## Sr2PbSnO [P4/mmm]
DFT (PBEsol) results
remark: doubtful: the cell and its end members may not have kept one structure
energy of mixing from Sr3SnO and Pb3SnO in the Pm-3m structure: -70.35 meV/atom